First-principles data

rev-vdW-DF2 gives TaReTe4 (P-6m2) a crystal density of 9.305 g/cm3, a mean nearest-neighbour distance of 2.753 angstrom, a unit-cell parameter a of 3.657 angstrom, a lattice constant c of 13.52 angstrom and an average of the 3 shortest interatomic distances from the Te site of 2.753 angstrom.
r²SCAN predicts that TaMo (Cmmm) has an average DOS within approximately ±0.2 eV of the Fermi level of 0.668 states/eV per atom and an average vF of 6.956 10⁵ m/s.
GGA-PBE gives Au3CuSn4 (C2/m) (biaxially strained by -3% in the (001) plane) an atomic volume of 22.2 A^3/atom.
GGA-PBEsol predicts that CaFe2O4 (Cmcm) (-2% uniaxial strain along [001]) has a net spin moment of 0.96 μ_B/atom.